DFT results

## ordered InP0.5As0.5 in No. 8, Se on the P site (Se_P) (site 1 of 4), substitution level 1/8
MVS results
computed largest eigenvalue gap in the neighborhood of the Fermi level: 1.354 eV
computed energy gap between occupied and unoccupied states: 0.000 eV

## L12 InPt3 in No. 221, Fe on the In site (Fe_In), substitution level 1/8
WC results
average DOS within approximately ±0.4 eV of the Fermi level: 0.705 states/eV per atom
electron spin polarization in an energy window around EF: 1.58 %
maximum spin magnetic moment on a single atom: 3.398 Bohr magnetons

## Ti3InN in Cmmm, S substituting for N, 1 in 6
DFT (r2SCAN) results
average DOS within approximately ±0.4 eV of the Fermi level: 0.661 states/eV per atom

## ordered Y2CoNi3Si0.5Ge3.5 in No. 121
optPBE-vdW results
average DOS within approximately ±0.4 eV of the Fermi level: 0.548 states/eV per atom
electron spin polarization in an energy window around EF: -0.57 %
maximum spin magnetic moment on a single atom: 0.706 Bohr magnetons

## PbTe2 in No. 140
rSCAN results
average DOS within approximately ±0.4 eV of the Fermi level: 0.118 states/eV per atom

## AlNi2Nb(10-10) surface in No. 194, 10.4 Å slab
DFT (r2SCAN) results
mean nearest-neighbour distance: 2.408 Å
distance between the top and bottom atomic planes of the slab: 9.013 Å
minimum interatomic distance: 2.345 Å

## YPtAl in Pnma, (010) surface, 6.6 Å film
DFT (r2SCAN) results
surface energy per unit area: 1.59 J/m²

## ordered Rb0.5Li0.5Cl(100) surface in No. 129, 9.4 Å slab
HSE12s results
computed Eg: 6.25 eV